- aqueous [NbO(C2H4NO2)(OH)2(H2O)], distorted octahedral, singlet, ligand bound by 1 amine N and 1 carboxyl O; ligand, in any protonation state: glycinate: B3LYP-D4/C-PCM with no outer waters highest harmonic wavenumber 3834 cm-1
- [Zr(H3SiO4)(OH)(H2O)6]²⁺ dissolved in water, dodecahedral, singlet, ligand bound by 1 O, protonated at O ×3; ligand, in any protonation state: silicate: B3LYP-D4/C-PCM with no outer waters highest harmonic wavenumber 3831 cm-1
- aqueous [Ga(C6H4O2)(H2O)4]⁺ ion, octahedral, singlet, ligand bound by 2 phenolic O; ligand, in any protonation state: catecholate: B3LYP-D4/C-PCM with no outer waters highest harmonic wavenumber 3800 cm-1
- [Cu(SO4)(H2O)5]⁰(aq), octahedral, doublet, ligand bound by 1 sulfuryl O; ligand, in any protonation state: sulfate: B3LYP-D4/C-PCM with no outer waters highest harmonic wavenumber 3844 cm-1
- [MoO2F3(OH)]²⁻ anion in water, distorted octahedral, S = 0: B3LYP-D4/C-PCM with no outer waters highest harmonic wavenumber 3782 cm-1
- [CdF(OH)(H2O)3]⁰(aq), distorted trigonal bipyramidal, singlet: B3LYP-D4/C-PCM with no outer waters (remark: a structure keeps a stray imaginary mode) highest harmonic wavenumber 3838 cm-1
- [Sn(HO2)(OH)3(H2O)2]⁰(aq), octahedral, singlet, ligand bound by 1 O, protonated at O; ligand, in any protonation state: peroxide: B3LYP-D4/C-PCM with no outer waters highest harmonic wavenumber 3801 cm-1
- monoanion [CoF4(H2O)2]⁻ in water solution, singlet with an octahedral ligand arrangement: B3LYP-D4/C-PCM with no outer waters highest harmonic wavenumber 3778 cm-1
- [Al(C6H16NO3)(OH)(H2O)4]³⁺(aq), octahedral, singlet, ligand bound by 1 alcohol OH, protonated at alcohol O ×2, amine N and coordinated alcohol O; ligand, in any protonation state: triethanolamine: B3LYP-D4/C-PCM with no outer waters highest harmonic wavenumber 3847 cm-1
- [MoO2(C4H3O6)(OH)(H2O)]²⁻ anion in water, distorted octahedral, singlet, ligand bound by 1 alcohol O and 1 carboxyl O, protonated at alcohol O; ligand, in any protonation state: L-tartrate: B3LYP-D4/C-PCM with no outer waters highest harmonic wavenumber 3809 cm-1
- aqueous [Sc(C4H4O6)(H2O)4]⁺ ion, pentagonal bipyramidal, singlet, ligand bound by 1 alcohol OH and 2 carboxyl O, protonated at alcohol O and coordinated alcohol O; ligand, in any protonation state: L-tartrate: B3LYP-D4/C-PCM with no outer waters highest harmonic wavenumber 3834 cm-1
- aqueous [SeO2(OH)]⁻, trigonal pyramidal, singlet: B3LYP-D4/C-PCM with no outer waters highest harmonic wavenumber 3729 cm-1
- [Zr(C2H4NO2)(OH)3(H2O)]⁰(aq), distorted octahedral, singlet, ligand bound by 1 O on N and 1 carbonyl O, protonated at amide N; ligand, in any protonation state: acetohydroxamate: B3LYP-D4/C-PCM with no outer waters highest harmonic wavenumber 3846 cm-1
- [TiF3(OH)(H2O)2]⁰(aq), distorted octahedral, S = 0: B3LYP-D4/C-PCM with no outer waters highest harmonic wavenumber 3829 cm-1
- aqueous [Fe(C4H5O4)(OH)(H2O)4]⁺, octahedral, sextet, ligand bound by 1 carboxyl O, protonated at carboxyl O; ligand, in any protonation state: succinate: B3LYP-D4/C-PCM with no outer waters highest harmonic wavenumber 3817 cm-1
- [Mg(C2O4)(H2O)4]⁰(aq), octahedral, singlet, ligand bound by 2 carboxyl O; ligand, in any protonation state: oxalate: B3LYP-D4/C-PCM with no outer waters highest harmonic wavenumber 3843 cm-1
- [Mg(NH3)(H2O)5]²⁺ dissolved in water, singlet with an octahedral ligand arrangement: B3LYP-D4/C-PCM with no outer waters highest harmonic wavenumber 3840 cm-1
- [Au(C5H7O2)(H2O)3]²⁺ dissolved in water, square planar, singlet, ligand bound by 1 C; ligand, in any protonation state: acetylacetonate: B3LYP-D4/C-PCM with no outer waters (remark: a structure keeps a stray imaginary mode) highest harmonic wavenumber 3769 cm-1
- H2S (solvent: water), singlet; ligand, in any protonation state: sulfide: B3LYP-D4/C-PCM with no outer waters highest harmonic wavenumber 2672 cm-1
- [Rh(OH)(H2O)5]²⁺ dissolved in water, singlet with an octahedral ligand arrangement: B3LYP-D4/C-PCM with no outer waters highest harmonic wavenumber 3791 cm-1
- [Hf(C2H2O3)(OH)2(H2O)3]⁰(aq), pentagonal bipyramidal, singlet, ligand bound by 1 alcohol O and 1 carboxyl O; ligand, in any protonation state: glycolate: B3LYP-D4/C-PCM with no outer waters highest harmonic wavenumber 3838 cm-1
- solution-phase [Ir(NH3)(H2O)5]⁴⁺ in H2O, octahedral, S = 1/2: B3LYP-D4/C-PCM with no outer waters highest harmonic wavenumber 3738 cm-1
- [Co(C3H4N2)(H2O)5]³⁺(aq), octahedral, quintet, ligand bound by 1 ring N, protonated at ring N; ligand, in any protonation state: imidazole: B3LYP-D4/C-PCM with no outer waters (remark: a ligand is largely a radical, so the oxidation state is only formal; a species may have a lower form) highest harmonic wavenumber 3826 cm-1
- aqueous [CaCl(H2O)6]⁺ ion, PBPY-7, singlet: B3LYP-D4/C-PCM with no outer waters highest harmonic wavenumber 3852 cm-1
- aqueous [HfCl5(H2O)]⁻, octahedral, singlet: B3LYP-D4/C-PCM with no outer waters highest harmonic wavenumber 3811 cm-1
- [Zr(O2)2(H2O)4]⁰(aq), distorted dodecahedral, singlet, ligand bound by 4 O; ligand, in any protonation state: peroxide: B3LYP-D4/C-PCM with no outer waters highest harmonic wavenumber 3825 cm-1
- [As(C2H4NO2)(OH)2]⁰(aq), seesaw, singlet, ligand bound by 1 amine N and 1 carboxyl O; ligand, in any protonation state: glycinate: B3LYP-D4/C-PCM with no outer waters highest harmonic wavenumber 3763 cm-1
- [ZrCl6]²⁻ anion in water, singlet with an octahedral ligand arrangement: B3LYP-D4/C-PCM with no outer waters highest harmonic wavenumber 305 cm-1
- aqueous [WO2(C4H3O6)(OH)(H2O)]²⁻, distorted octahedral, singlet, ligand bound by 1 alcohol O and 1 carboxyl O, protonated at alcohol O; ligand, in any protonation state: L-tartrate: B3LYP-D4/C-PCM with no outer waters highest harmonic wavenumber 3796 cm-1
- [SiF6]²⁻ anion in water, singlet with an octahedral ligand arrangement: B3LYP-D4/C-PCM with no outer waters highest harmonic wavenumber 676 cm-1
- [Zr(NCS)(OH)3(H2O)2]⁰(aq), distorted octahedral, singlet, ligand bound by 1 N; ligand, in any protonation state: thiocyanate: B3LYP-D4/C-PCM with no outer waters highest harmonic wavenumber 3845 cm-1
- aqueous [Al(C4H4O4)(H2O)5]⁺ ion, octahedral, singlet, ligand bound by 1 carboxyl O; ligand, in any protonation state: succinate: B3LYP-D4/C-PCM with no outer waters highest harmonic wavenumber 3804 cm-1